First-principles data

compound & space group & system & functional & remark & result \\
\hline
Ti2Ga3 & P4/m & r2SCAN structure & PBEsol + Boltzmann transport with a constant mean free path & the same calculation in r2SCAN missed its lab check; the mean Hall coefficient's sign depends on the scattering that is assumed & low-field Hall coefficient R_0 for H ∥ a at T = 295 K 2.34 ×10⁻¹⁰ m³/C; low-field ordinary R_H (295 K, H ∥ c) -1.20 ×10⁻¹⁰ m³/C; direction-averaged ordinary low-field Hall coefficient R_H at 295 K (negative for electrons) 1.16 ×10⁻¹⁰ m³/C \\
Lu3Cu4Ge4 & Immm & r2SCAN structure, axes a < b < c & r²SCAN + SOC + Boltzmann transport with a constant relaxation time & the same calculation in r2SCAN missed its lab check on Hall coefficients for a constant mean free path; a component's sign depends on the scattering that is assumed; so anisotropic that a polycrystal's value can lie far from the mean & low-field Hall coefficient R_0 for H ∥ a at T = 295 K 5.81 ×10⁻¹⁰ m³/C; low-field ordinary Hall constant at 295 K for a field applied along the b direction (positive if hole-like) -0.174 ×10⁻¹⁰ m³/C; low-field ordinary R_H (295 K, H ∥ c) 9.44 ×10⁻¹⁰ m³/C; direction-averaged ordinary low-field Hall coefficient R_H at 295 K (negative for electrons) 5.03 ×10⁻¹⁰ m³/C \\
YNi4Si & No. 65 & r²SCAN meta-GGA geometry, axes labelled b, a, c from longest to shortest & HSE06 + Boltzmann transport with a constant mean free path & the same calculation in r2SCAN missed its lab check & low-field Hall coefficient R_0 for H ∥ a at T = 295 K 0.455 ×10⁻¹⁰ m³/C; low-field ordinary Hall constant at 295 K for a field applied along the b direction (positive if hole-like) 0.474 ×10⁻¹⁰ m³/C; low-field ordinary R_H (295 K, H ∥ c) -1.09 ×10⁻¹⁰ m³/C; direction-averaged ordinary low-field Hall coefficient R_H at 295 K (negative for electrons) -0.053 ×10⁻¹⁰ m³/C \\
Rb3Au7 & No. 65 & crystal structure from r2SCAN, cell edges a, c, b in order of increasing length & PBEsol + Boltzmann transport with a constant mean free path & the same calculation in r2SCAN missed its lab check; a component's sign depends on the scattering that is assumed; so anisotropic that a polycrystal's value can lie far from the mean & low-field Hall coefficient R_0 for H ∥ a at T = 295 K 2.41 ×10⁻¹⁰ m³/C; low-field ordinary Hall constant at 295 K for a field applied along the b direction (positive if hole-like) -3.69 ×10⁻¹⁰ m³/C; low-field ordinary R_H (295 K, H ∥ c) 4.14 ×10⁻¹⁰ m³/C; direction-averaged ordinary low-field Hall coefficient R_H at 295 K (negative for electrons) 0.952 ×10⁻¹⁰ m³/C \\